Calculated properties

At the r²SCAN level, tetragonal Zr2CoNiBi2 (P-4m2, #115) shows a formation energy per atom of -0.4 eV atom⁻¹.